Compound  Symmetry  Method  Remark  Energy of mixing from Sb2Te5 and Sb2Se5 in the C2/m structure [meV/atom]
monoclinic Sb₂Te₃Se₂  Cm, no. 8  rev-vdW-DF2  doubtful: the cell and its end members may not have kept one structure  19.55
monoclinic Sb₂Te₂Se₃  C2/m, no. 12  HSE06+D3(BJ)  doubtful: the cell and its end members may not have kept one structure  -12.57